Simulation summary

Task: estimate the r2SCAN, for the best-conducting or the mean polarisation result for Y2RuGe2 (C2/m) (wavelength: 633, thickness: 10) (remark: above a zero of ε1 at 0.39 eV that is too damped to count).
Answer: lowest plasmon energy ħω_p (highest-conductivity or averaged polarization) 16.41 eV

Task: estimate the r2SCAN+rVV10 result for vacancy-ordered double perovskite cesium hexabromopalladate(IV).
Answer: electron effective mass m* 0.56 m₀

Task: estimate the DFT-r2SCAN result for gahnite (zinc aluminate).
Answer: magnetization M 0.00 Bohr magnetons per atom

Task: estimate the r2SCAN+rVV10 result for TiGeO3 (R-3).
Answer: computed min. direct gap 1.63 eV

Q: What does r2SCAN+rVV10 give for Y2NiTe6 (Amm2)?
A: The volumetric mass density is 6.77 g/cc, the formation energy with respect to competing phases is 107 meV atom⁻¹, the E_coh per atom is 4.10 eV atom⁻¹ and the electronic density of states at the Fermi level N(EF) is 0.33 per eV per atom.

Task: estimate the DFT-HSE06 result for YBi(BO3)2 (R32).
Answer: computed min. direct gap 5.22 eV

Task: estimate the DFT-PBEsol result for Zr2Nb2MoAl (Cmcm).
Answer: formation energy -0.18 eV atom⁻¹

Q: What does DFT-r2SCAN give for CsTlO2 (I4/mcm) (remark: without LO-TO splitting)?
A: The highest phonon wavenumber at q = 0 (without LO–TO splitting) is 645 1/cm.

Q: What does DFT-r2SCAN give for CaHAsO4 (P1)?
A: The volumetric mass density is 3.53 g/cc, the formation energy with respect to competing phases is 2 meV atom⁻¹ and the E_coh per atom is 4.68 eV atom⁻¹.
In the lab, CaHAsO4 (weilite, P-1) shows a density of 3.45 g/cm³ (calculated from X-ray cell).

Q: What does DFT-r2SCAN give for KHCl2 (I4/mcm)?
A: The formation energy is -1.44 eV atom⁻¹.

Q: What does DFT-r2SCAN give for Li2MgSiS4 (I-4)?
A: The TDDFT absorption depth at 30.4 nm is 463.0 nm, the TDDFT absorption depth at 58.4 nm is 25.0 nm, the TDDFT reflectance at 30.4 nm is 0.14 %, the TDDFT reflectance at 58.4 nm is 6.2 % and the ratio of the absorption depth at 30.4 nm to that at 58.4 nm is 18.5.

Q: What does an independent-particle absorption spectrum (r2SCAN, shifted to HSE06's gap) give for As2P2S4 (C2/c)?
A: The optical anisotropy Δn (589 nm) is 0.046, the real refractive index (589 nm) is 2.55 and the computed optical absorption edge minus bandgap is 0.17 eV.

Q: What does DFT-r2SCAN give for rhombohedral barium titanate (R3m)?
A: The volumetric mass density is 5.94 g/cc, the formation energy with respect to competing phases is -41 meV atom⁻¹ and the E_coh per atom is 6.46 eV atom⁻¹.
In the lab, BaTiO3 (P4mm) shows a density of 6.017 g/cm³.

Q: What does DFT-r2SCAN give for NbNi5Ga4 (P-3m1)?
A: The K0 is 184 GPa.

Task: estimate the DFT-r2SCAN result for ReAlSi (Pnma).
Answer: volume 13.4 Å3/atom

Task: estimate the optB86b-vdW result for HfH2Br2 (P-4m2).
Answer: volumetric mass density 6.22 g/cc